At the rVV10 level, the Ga_Mo defect in 2H-molybdenum diselenide (1 of 8 replaced) (remark: doubtful) shows a net spin moment of the cell of 0.256 μB and a largest spin moment on one atom of 0.054 μB. According to r2SCAN, NbB4 [C2/m] has a volume of 9.1 Å³/atom. At the PBEsol level, the (110) surface of Co4PtNi4 [I4/mmm] (5.3 Å film) shows a work function of 5.02 eV. According to HSE06, the (11-20) surface of SrCuBi [P63/mmc] (4.6 Å film) has a calculated band gap of 1.36 eV. At the r2SCAN level, Li substituting for Cu (site 2 of 2) in Cu3AsSe4 [I-42m] (1 in 12) shows a density of states within about 0.4 eV of the Fermi level of 0.321 states/eV per atom. According to PET-OMat-S (machine-learned potential), a neutral Ge vacancy (site 3 of 3) in Ba2Pt3PdGe4 [P-4m2] (30-atom cell, from the pure elements) has a formation energy of 1.16 eV. At the OFR2 level, the neutral v_Ru defect (next to 9 Al, 1 Ni and 4 Ru) in Ru2NiAgAl6 [Amm2] (vs. pure elements, 30 atoms/cell) (remark: doubtful: it includes the strain energy of another functional's geometry) shows a formation energy of 1.99 eV. At the r2SCAN level, the neutral v_Mo defect (next to 12 Fe and 4 Mo) in ScMo3Fe8 [P3m1] (supercell size: 36 atoms) (remark: doubtful) shows a density of states within about 0.4 eV of the Fermi level of 0.806 states/eV per atom, a spin polarisation near the Fermi level of 9.69 %, a net spin moment of the cell of 52.27 μB and a largest spin moment on one atom of 2.648 μB. According to r2SCAN, the Pb_Ta defect in Ta4N5 [I4/m] (1 of 16 replaced) has a lattice constant a of 6.983 Å, a lattice constant c of 4.285 Å, a mean distance from the doped site to its 6 nearest neighbours of 2.387 Å and a change in volume per atom of 3.933 %. According to WC, the (1 0 0) surface plane of Cu2MnSiS4 [I-42m] (t_film = 13.2 Å) has a magnetic moment of 0.62 μB/atom. At the LDA level, Zr2PS2 [R-3m] shows a formation energy of -1.69 eV/atom. At the MACE-MPA-0 (machine-learned potential) level, Co2Ge3 [C2/c] shows a formation energy of -0.14 eV/atom.